Computed values

When the isolated neutral Ga–Se diatomic system (lowest-lying state found, taken as positive with the positive pole at Se) is calculated with scalar-relativistic r2SCAN, the dipole at 0.25 Å internuclear separation is 3.72 D, the dipole at 0.3 Å internuclear separation is 2.19 D, the dipole at 0.35 Å internuclear separation is 1.98 D, the dipole at 0.4 Å internuclear separation is 1.66 D, the dipole at 0.45 Å internuclear separation is 2.26 D and the dipole at 0.5 Å internuclear separation is 1.20 D.
When a Zn atom (bonded to 4 O; 3.91 Å from the defect) at interstitial H (charge +1; as a hydroxyl; nearest metals Zn at 2.4 Å, Zn at 2.5 Å, Zn at 2.6 Å, In at 2.7 Å and Zn at 2.8 Å) in non-crystalline In-Zn oxide of metal composition In:Zn = 1:3 is calculated with HSE06 on r2SCAN geometries (remark: such values missed their lab check; a learned potential made the glass; includes a lasting rearrangement of the glass), the ⁶⁷Zn C_Q is 29.2 MHz.
When a phosphorus-on-boron substitution in h-boron nitride is calculated with r2SCAN+rVV10 with HSE06 band edges (remark: such peaks were too low in GaN), the luminescence band maximum for radiative capture of an electron by the defect with charge +1 is 2.79 eV.
When a nitrogen-on-oxygen substitution in monoclinic hafnium oxide (P21/c) (charge +2, spin 1/2, on the O site with 3 Hf at a mean 2.08 Å, about C1 symmetry, nucleus: Hf with 7 O at 2.03 to 2.26 Å, 3.09 Å from the atom with the most spin) is calculated with hybrid DFT (HSE06) (remark: the isotropic part lacks core polarization), the isotropic hyperfine coupling constant of ¹⁷⁷Hf is 24.6 MHz and the dipolar ¹⁷⁷Hf hyperfine coupling constant T (A∥ = a_iso + 2T) is 2.59 MHz.
When the isolated neutral H–Zn diatomic system (lowest-energy state found, with respect to the isolated atoms) is calculated with scalar-relativistic Hartree-Fock (remark: not checked against measurements), the interaction potential at an internuclear distance of 0.25 Å is 406.4 eV, the interaction potential at an internuclear distance of 0.3 Å is 261.1 eV, the interaction potential at an internuclear distance of 0.35 Å is 174.2 eV, the interaction potential at an internuclear distance of 0.4 Å is 120.5 eV, the interaction potential at an internuclear distance of 0.45 Å is 86.11 eV and the interaction potential at an internuclear distance of 0.5 Å is 63.31 eV.
When the gas-phase reaction WF5(OH) → WF5 + OH is calculated with PBE0-D3(BJ) (remark: not checked against measurements), the bond dissociation enthalpy, ΔH_298 is 394.8 kJ mol⁻¹ and the entropy of reaction, ΔS_rxn (T = 298 K, P = 1 bar) is 166 J/(mol K).
When an ordered monolayer of the alkene C13H24 (Si-H* + R-CH=CH2 → Si-CH2CH2R*, R = undec-10-enyl) on H:Si(100)-(2×1) with one Si–H bond per dimer atom (areal density 3.38 nm⁻², 2-molecule supercell) is calculated with r2SCAN+rVV10 on rev-vdW-DF2 geometries (remark: this kind of calculation missed its lab check; such changes were mostly too negative), the vacuum level shift ΔE_vac on coating, excluding band bending is -0.52 eV.
When Si on Ga's site next to a vacancy of N in wurtzite GaN (P63mc) (net spin 1 μB at charge +3 and 0 μB at charge +2, in a metastable form at charge +3) is calculated with DFT (r2SCAN) (remark: one charge is never the lowest (negative U); the pair isn't bound at some charges; one charge would lose its carrier to a band; from an extrapolated curve; such barriers missed their lab check, and real ones can be far lower), the classical barrier for electron capture at charge state +3 (configuration-coordinate diagram) is 1.14 eV, the electron capture barrier from Marcus theory (initial charge state +3) is 1.35 eV and the Marcus-theory energy barrier to hole capture, initial charge +2 is 0.48 eV.
We ran DFT (r2SCAN) on an extra Rh atom in organosilicate glass (SiCOH) with one methyl group to each Si (charge 0, mean over cells' lowest sites) (remark: this method missed its lab check; the glass is a bond-switching model) and found that its nearest-neighbour distance from Rh is 2.03 angstrom.
We ran DFT-LDA on polar orthorhombic (Pca21) HfO2 with Al on 12.5% of the cation sites and F on 6.25% of the anion sites (stress-free, one quasi-random Hf28Al4O60F4 cell) (remark: not checked against measurements; a more distorted form of the stress-free polar phase is lower; uncertain, as one strain is very soft) and found that its K_VRH is 201 GPa and its Hill average of the shear modulus, μ_H is 100 GPa.
We ran DFT (r2SCAN) on an O atom (neighbours Zn at 1.97 Å (which has 2 O), Zn at 2.01 Å (4 O), In at 2.20 Å (6 O), In at 2.23 Å (6 O); 2.42 Å from the defect) at an O vacancy holding one H (charge -1; as H on metal; the missing O was bonded to 1 Ga and 2 Zn; nearest metals Ga at 1.7 Å, Zn at 1.9 Å, Zn at 2.1 Å, Ga at 3.2 Å and Ga at 3.6 Å) in amorphous InGaZnO4 (remark: such values missed their lab check; a learned potential made the glass; it may ionize in a larger cell; metals trap two of the electrons, and in HSE06 such forms are almost never as stable as charge +1) and found that its NQCC C_Q for ¹⁷O is 2.97 MHz and its EFG tensor asymmetry is 0.33.
When an O atom (bonded to 2 In and 1 Ga; 2.77 Å from the defect) at interstitial H (charge -1; as H on metal; nearest metals In at 1.8 Å, In at 2.2 Å, Ga at 2.3 Å, In at 2.6 Å and Ga at 3.5 Å) in non-crystalline In-Ga oxide of metal composition In:Ga = 2:1 is calculated with LAK on r2SCAN geometries (remark: such values missed their lab check; a learned potential made the glass; usually not the lowest form at this charge; the sign means little, as η is near 1), the NQCC C_Q for ¹⁷O is -3.16 MHz.
When the gas-phase dissociation Hf(CH2Ph)Cl3 → Hf(CH2Ph)Cl2 + Cl is calculated with B2GP-PLYP-D3(BJ)//ωB97X-D3(BJ) (remark: not checked against measurements), the energy required to break the bond at T = 0 K is 5.15 eV.
We ran RPBE on rescaled PBEsol geometries on the step edge parallel to [001] between (110) terraces of tungsten (W) (Im-3m) (obtained from the unreconstructed stepped (750) surface with single-layer steps and 13.4 Å terraces) (remark: the same calculation in r2SCAN+rVV10 missed its lab check) and found that its ledge formation energy per edge repeat unit is 853 meV and its E_step per unit length is 266.8 meV/Å.
We ran DFT (r2SCAN) on wurtzite AlN with La on 8.33% of the cation sites, with the dopants confined to every second basal plane (stress-free, Al44La4N48 cell) and found that its ε_11^S (static, ⊥ c) is 9.55 and its ε_33^S (static) is 10.57.
When an oxygen-on-phosphorus substitution in cubic boron phosphide (charge state -1, off-center O, free-carrier scattering neglected, defect concentration 1×10²⁰ cm⁻³, 300 K, RTA) is calculated with r2SCAN + T-matrix and Boltzmann transport (remark: this method missed its lab check on dopants that give free carriers), the frequency below which phonons contribute 50% of κ_L is 3.0 THz and the phonon MFP Λ at κ_cum/κ_L = 50% is 720 nm.
When an osmium-on-zirconium substitution in m-zirconia (N↑ − N↓ equivalent to 1 μB at q = -3 and 0 μB at q = -4, higher-lying local minimum at q = -3) is calculated with hybrid DFT (HSE06) (remark: one charge is never the lowest (negative U); such values missed their lab check), the lattice relaxation energy in charge state -3, starting from the relaxed structure of charge state -4 is 0.90 eV, the Huang–Rhys factor S for relaxation in charge state -3 from the geometry of charge state -4 is 21, the effective phonon energy at charge -3, -3/-4 configuration coordinate is 36 meV, the lattice relaxation energy in charge state -4, starting from the relaxed structure of charge state -3 is 0.89 eV, the Huang–Rhys factor S for relaxation in charge state -4 from the geometry of charge state -3 is 19 and the effective phonon energy at charge -4, -3/-4 configuration coordinate is 38 meV.
When a complex of a vacant oxygen site and a vacant oxygen site in HZO (HfZrO4) (Pc) (polar orthorhombic phase, Hf and Zr in alternate (001) planes, charge +1, spin 1/2, on the O site with 1 Hf and 2 Zr at a mean 2.11 Å and the O site with 2 Hf and 2 Zr at a mean 2.19 Å, about C1 symmetry, nucleus: Hf with 6 O at 2.03 to 2.24 Å, 3.91 Å from the atom with the most spin) is calculated with PBEsol on HSE06 geometries (remark: the isotropic part lacks core polarization), the isotropic hyperfine coupling constant of ¹⁷⁷Hf is 89.1 MHz and the dipolar ¹⁷⁷Hf hyperfine coupling constant T (A∥ = a_iso + 2T) is 7.40 MHz.
We ran ωB97M-V/C-PCM//B3LYP-D4 on the aqueous cleavage of the Si-F bond of Si(OSiH3)3-F (a cluster model of fluorinated SiO2) by acid hydrolysis with H3O⁺ (with 3 extra explicit water molecules and 1 M etchant, via an associative route) (remark: this method missed its lab check; probably too high, as the hydronium must stay beside the bond) and found that its activation free energy at 25 °C (largest rise from the reactants or any earlier minimum) is 120.4 kJ mol⁻¹ and its log10 of the pseudo-first-order Eyring rate constant per bond in s⁻¹ at 25 °C and 1 mol/L etchant is -8.3.
When the reaction N-H* + Hf(NMe2)4 → N-Hf(NMe2)3* + HNMe2 (first ligand exchange) on β-Si3N4(10-10) terminated with 4.5 NH2 and 4.5 NH groups per nm² (1.32 nm² supercell) is calculated with HSE06-D3(BJ)//r2SCAN+rVV10 (remark: r2SCAN+rVV10 missed its lab check on barriers), the energy barrier measured from the adsorbed state is 0.26 eV, the ΔE‡ measured from the infinitely separated reactants is -0.91 eV, the reverse reaction barrier relative to the adsorbed product state is 0.81 eV and the maximum uphill energy along the full pathway through desorption, from any state to any later one is 0.80 eV.
When the gas-phase reaction Se(iPr)2 → SeH(iPr) + propene is calculated with r2SCAN-D4//PBE0-D3(BJ) (remark: not checked against measurements), the reaction enthalpy change, ΔH_rxn (298 K) is 90.3 kJ mol⁻¹.
When an aluminum-on-titanium substitution in titanium nitride (TiN) is calculated with DFT (r2SCAN) (remark: not checked against measurements), the trace of the relaxation volume tensor is -1.9 Å³, the strain derivative of the formation energy under tensile biaxial strain in the (001) plane is 56 meV/% and the dE_f/dε (uniaxial stress ∥ [100], tensile ε > 0) is 23 meV/%.
We ran DFT (r2SCAN) on an In atom (bonded to 6 O; 3.01 Å from the defect) at an O vacancy holding two H (charge +2; as one H on metal and a hydroxyl; the missing O was bonded to 4 In and 1 Zn; nearest metals Zn at 2.0 Å, In at 2.3 Å, In at 2.6 Å, In at 2.7 Å and In at 2.8 Å) in non-crystalline In-Zn oxide of metal composition In:Zn = 5:1 (remark: such values missed their lab check, which had only other elements; a learned potential made the glass) and found that its ¹¹⁵In quadrupole coupling C_Q (eQV_zz/h) is 188 MHz and its EFG tensor asymmetry is 0.56.
When Si–N bond cleavage by aqueous OH⁻ in the silicon nitride cluster model SiF3-N(SiH3)2 (with 3 extra explicit water molecules and 1 M etchant, via an associative route) is calculated with DLPNO-CCSD(T)/CBS//B3LYP-D4 plus ωB97M-V/SMD solvation (remark: this method missed its lab check; no saddle was found, so a constrained structure stands in for it; in ωB97M-V/SMD it lies below a neighboring minimum, so is no barrier from that side), the Gibbs free energy of the first transition state (Si-O bond formation and H transfer) relative to the separated reactants at 25 °C is 37.1 kJ mol⁻¹.
We ran binary-encounter-Bethe (BEB) theory on Hartree-Fock orbitals with an ωB97M-V threshold on gaseous Ti(SH)4 (name: tetrakis(sulfanyl)titanium) (remark: not checked against measurements; Hartree-Fock's electronic state may differ from DFT's) and found that its total electron ionization cross section at 10 eV is 0.0578 Å², its total electron ionization cross section at 12 eV is 0.985 Å², its total electron ionization cross section at 15 eV is 3.67 Å², its total electron ionization cross section at 20 eV is 8.44 Å², its total electron ionization cross section at 30 eV is 14.1 Å² and its total electron ionization cross section at 50 eV is 18.1 Å².
When the reaction [C4H12NSi]* + Ru(dmbd)(CO)3 → [C4H12NSi]Ru(dmbd)(CO)2* + CO (Ru(dmbd)(CO)3 = tricarbonyl(2,3-dimethylbutadiene)ruthenium) at a full inhibitor layer of bis(dimethylamino)dimethylsilane (bound by SiMe2(NMe2)2 + H* → SiC4H12N* + C2H7N; 0.7 per nm²) on model SiOCH: methylated a-SiO2, 2.8 Si-CH3 nm⁻², 1.4 OH nm⁻² (surface cell area 1.45 nm²) is calculated with r2SCAN+rVV10 (remark: not checked against measurements; one patch of a glass that a learned potential made; the slab may have a lower form), the reaction energy from the separated reactants to the adsorbed products is 0.68 eV and the reaction energy including product desorption, relative to the separated reactants is 0.89 eV.
When defect-free O site near the all-amorphous interface of Al2O3 on In3GaZn2O8 (6.8 Å into the amorphous In3GaZn2O8 from interface 1, total charge +1, reaction: O-H → H on another O, sought towards the channel's middle) is calculated with HISS (remark: one path at one site in one model; the products have a lower arrangement; not checked against measurements), the reverse reaction barrier is 0.15 eV.
When an O atom (bonded to 3 Ga; 2.96 Å from the defect) at an O vacancy holding two H (charge +2; as one H on metal and a hydroxyl; the missing O was bonded to 3 Ga; nearest metals Ga at 1.8 Å, Ga at 1.9 Å, Ga at 2.2 Å, Ga at 3.4 Å and Ga at 3.7 Å) in non-crystalline Ga-Zn oxide of metal composition Ga:Zn = 5:1 is calculated with DFT (r2SCAN) (remark: not checked against measurements; a learned potential made the glass; without the cell's charged background, about 0.2 eV higher per unit of positive charge; with the core hole its sign may differ), the initial-state O 1s core-level binding energy shift relative to the O average in the defect-free film is -0.13 eV and the initial-state ΔBE(O 1s) vs. the same atom without the defect is 0.17 eV.
When the reaction Al(C2H5)(dmap)* → Al(C2H5)* + dmap* on Al/Ni-terminated NiAl(110) (dmap: 1-dimethylamino-2-propoxide) is calculated with RPBE//rev-vdW-DF2 (remark: this method puts whole depositions too far uphill), the surface reaction energy ΔE, each adsorbate in its own cell is 0.88 eV.
We ran r2SCAN ΔSCF on r2SCAN+rVV10 geometries on a B atom (in BCl; bonded to Cl, and to 2 O of the surface) of the adsorbed product of the step O-H* + O-BCl2* → (O)2BCl* + HCl (earlier: BCl3 binds at O-H and loses Cl as HCl) on hydroxylated α-Al2O3 (0001) facet with bridge-bonded OH at a surface concentration of 15.3/nm² (at a coverage of 0.73/nm²) (remark: not checked against measurements; the product may have lower forms) and found that its XPS chemical shift of B 1s vs. B bonded to 3 Cl in BCl3(g) is -3.26 eV, its initial-state part of BE(B 1s) − BE(1s of B bonded to 3 Cl in BCl3 gas) is -2.71 eV and its final-state term of ΔBE(B 1s) vs. gas-phase BCl3 (reference B bonded to 3 Cl) is -0.55 eV.
We ran r2SCAN+rVV10//rev-vdW-DF2 on the reaction HN(CH3)2* → CH3NHCH2* + H* on Mo(110) (remark: the same calculation in rev-vdW-DF2 missed its lab check) and found that its forward barrier E_a,fwd, referenced to the adsorbed reactant is 0.64 eV and its transition-state energy referenced to the vapor-phase reactant is -0.80 eV.
When H3PO4-mediated Si–N bond cleavage in the Si(NH2)2F-NHSiH3 cluster model of SiN_x in water (1 further explicit water, etchant at 1 mol/L, associative path) is calculated with LC-ωPBE-D3(BJ)/SMD//B3LYP-D4 (remark: this method missed its lab check), the ΔG_RC relative to isolated reactants (T = 25 °C) is -0.2 kJ mol⁻¹, the Gibbs free energy of the first transition state (Si-O bond formation) relative to the separated reactants at 25 °C is 7.8 kJ mol⁻¹, the free-energy difference at 25 °C (first intermediate, an adduct, minus separated reactants) is -45.6 kJ mol⁻¹, the relative Gibbs energy of TS2 (2 H transfers, 25 °C, separated reactants = 0) is -32.0 kJ mol⁻¹, the relative free energy at 25 °C of the adduct formed as the second intermediate, with the sum of the isolated reactants set to zero is -76.9 kJ mol⁻¹ and the relative Gibbs energy of the third transition state (Si-O bond formation, 25 °C, separated reactants = 0) is -47.7 kJ mol⁻¹.